First-principles data

compound  space group  system  theory  distance of the one-shot GW band gap from 0.95 eV [eV]
α-GeTe  R3m  start: r²SCAN  derived from G₀W₀@r2SCAN  0.15